DFT results

## OSn$_6$ in P-31c
DFT (PBE) results
density of states within about 0.4 eV of the Fermi level: 0.505 states/eV per atom